DFT results

crystal, symmetry, system, functional, remark, result
KNa₂Cl₃, Immm, -, WC, -, formation energy -2.02 eV per atom
SrMnCoAs₂, I-4m2, "Ni on the Mn site, 1-in-5 replacement", SevenNet-0 (machine-learned potential), -, substitution energy -0.23 eV
GeSb₂S₂Te₂, R3m, -, MACE-MPA-0 (machine-learned potential), doubtful: it includes the strain energy of another functional's geometry, formation energy -0.13 eV per atom
Al₅N₂P₂As(11-20) surface, R3m, 7.1 Å thick layer, RPBE, doubtful: it includes the strain energy of another functional's geometry, surface energy 0.24 J/m²